DFT results

[WO$_2$F(OH)$_3$]³⁻ trianion in the aqueous phase, distorted octahedral geometry, doublet spin state; B3LYP-D4/C-PCM with no outer waters; highest normal-mode frequency (harmonic) 3811 cm-1
[Ba(C$_4$H$_4$O$_6$)(OH)(H$_2$O)$_5$]⁻ dissolved in water, distorted dodecahedral, singlet, ligand bound by 2 carboxyl O, protonated at alcohol O ×2; ligand, in any protonation state: L-tartrate; B3LYP-D4/C-PCM with no outer waters; highest normal-mode frequency (harmonic) 3847 cm-1
Mn(C$_4$H$_5$O$_6$)(H$_2$O)$_4$⁺ (aq), octahedral, sextet, ligand bound by 1 alcohol OH and 1 carboxyl O, protonated at alcohol O, carboxyl O and coordinated alcohol O; ligand, in any protonation state: L-tartrate; B3LYP-D4/C-PCM with no outer waters; highest normal-mode frequency (harmonic) 3832 cm-1
[Ru(C$_2$H$_6$NO)(C$_2$H$_7$NO)(H$_2$O)$_2$]²⁺ dissolved in water, octahedral, doublet, ligand bound by 1 alcohol O, 1 alcohol OH and 2 amine N, protonated at coordinated alcohol O; ligand, in any protonation state: ethanolamine; B3LYP-D4/C-PCM with no outer waters; highest normal-mode frequency (harmonic) 3808 cm-1
[Ni(C$_6$H$_5$N$_3$)$_2$(H$_2$O)$_4$]²⁺ dissolved in water, octahedral, triplet, ligand bound by 2 ring N, protonated at ring N ×2; ligand, in any protonation state: benzotriazole; B3LYP-D4/C-PCM with no outer waters; highest normal-mode frequency (harmonic) 3820 cm-1
[Ge(C$_7$H$_4$O$_3$)(OH)$_3$]⁻ dissolved in water, trigonal bipyramidal, singlet, ligand bound by 1 carboxyl O and 1 phenolic O; ligand, in any protonation state: salicylate; B3LYP-D4/C-PCM with no outer waters; highest normal-mode frequency (harmonic) 3801 cm-1
aqueous [Pt(C2HO4)(H2O)3]⁺, square planar, singlet, ligand bound by 1 carboxyl O, protonated at carboxyl O; ligand, in any protonation state: oxalate; B3LYP-D4/C-PCM with no outer waters; highest normal-mode frequency (harmonic) 3757 cm-1